| crystal | case | functional | remark | result |
|---|---|---|---|---|
| Fe-B-P metallic glass (20 at.% B and 19 at.% P, balance Fe) | - | DFT-r2SCAN | a learned potential made the glass; this method failed its lab check | lattice thermal conductivity at room temperature 0.77 W/m·K |
| amorphous tantalum silicon titanium oxide (Ta$_{0.54}$Si$_{0.34}$Ti$_{0.12}$O$_{2.27}$) | - | r2SCAN with HSE06's shift | a learned potential made the glass | calculated band gap energy by the Tauc method 4.674 eV; index of refraction at 633 nm 1.921 |
| a-La$_2$Si$_2$O$_7$ | V$_{\mathrm{Si}}$, mean over sites, Fermi level at the valence band's top, against Si | DFT-r2SCAN | the same calculation in HSE06 failed its lab check; a learned potential made the glass | E$_f$ (q = -2) 12.97 eV; E$_f$ (q = -3) 15.23 eV; E$_f$ (q = -4) 16.78 eV |
| amorphous hafnium aluminum lanthanum oxide (Hf$_{0.37}$Al$_{0.33}$La$_{0.3}$O$_{1.685}$) | - | r2SCAN+rVV10 | a learned potential made the glass | κ$_{min}$ (Cahill-Pohl, 300 K) 0.90 W/m·K; high-temperature limit of the Cahill-Pohl minimum thermal conductivity 0.99 W/m·K; longitudinal speed of sound 4.87 km s⁻¹; transverse sound speed c$_T$ 2.60 km s⁻¹ |
| a-(Ta$_{0.6}$Nb$_{0.4}$)$_2$O$_5$ | - | r2SCAN+rVV10 | a learned potential made the glass; this method failed its lab check; its conductivities tend to be low | Allen-Feldman thermal conductivity at room temperature 0.711 W/m·K; D$_{th}$ at room temperature 0.333 mm²/s |
| a-Hf-Ba-Si-O (cation ratio Hf:Ba:Si = 78:11:11) | - | r2SCAN with HSE06's shift | a learned potential made the glass | calculated band gap energy by the Tauc method 5.638 eV; index of refraction at 633 nm 1.964 |
| amorphous germanium titanium tantalum oxide (Ge$_{0.34}$Ti$_{0.34}$Ta$_{0.32}$O$_{2.16}$) | - | DFT-r2SCAN | a learned potential made the glass | zero-frequency dielectric constant 14.180 |
| amorphous zirconium magnesium oxide (Zr$_{0.69}$Mg$_{0.31}$O$_{1.69}$) | - | r2SCAN+rVV10 | a learned potential made the glass | specific heat capacity in the harmonic approximation at 500 K 0.615 J/g·K; specific heat capacity in the harmonic approximation at 600 K 0.636 J/g·K |